Computed values

As1 Sb1 Se1 Te2 (No. 8) by r2SCAN+D3(BJ) → hole mass (harmonic mean over directions) 0.211 m_e, highest zone-centre vibration of the computed cell 232.1 cm⁻¹, energy of mixing from SbAsTe3 and SbAsSe3 in the C2/m structure -4.519 meV/atom
Li2TlBiO4 (I-42m) by r2SCAN → hole mass (harmonic mean over directions) 0.914 m_e
Sn3SiO8 (P3) by r2SCAN (remark: doubtful) → hole mass (harmonic mean over directions) 4.504 m_e
YTaN2O (Ima2) by r2SCAN → hole mass (harmonic mean over directions) 1.481 m_e
In1 K1 O2 (No. 194) by r2SCAN (remark: doubtful) → hole mass (harmonic mean over directions) 1.750 m_e
Br2 Cl1 Lu1 (No. 1) by GAM → hole mass (harmonic mean over directions) 1.188 m_e
Al1 As4 Ga2 In2 P1 (No. 8) by PBEsol → hole mass (harmonic mean over directions) 0.085 m_e, shear modulus (Hill average) 35.97 GPa, Young's modulus (Hill average) 91.32 GPa, highest zone-centre vibration of the computed cell 348.6 cm⁻¹, energy of mixing from In2Ga2AlP5 and In2Ga2AlAs5 in the Imm2 structure 7.175 meV/atom, Poisson's ratio (Hill average) 0.269
Mg2 Pb2 S1 Se1 Te2 (No. 6) by r2SCAN → hole mass (harmonic mean over directions) 0.342 m_e